First-principles data

| Compound | Space group | Case | Method | Density of electronic states g(E) within roughly 0.4 eV on either side of the Fermi level [states/eV per atom] |
|---|---|---|---|---|
| Ti5Si4 (titanium silicide) | P41212 | silicon-site arsenic (AsSi) (site 2 of 2), 1 of 16 replaced | LDA | 0.626 |